Computed values

Q: What does RPBE give for Lu2WTe6 (R-3, #148) (under an applied pressure of 1.5 GPa)?
A: The electronic density of states near the Fermi level (within about 0.2 eV) is 0.578 states/eV per atom.

Q: What does PBE give for an isolated sheet of MoSSe?
A: The calculated electronic band gap is 1.68 eV.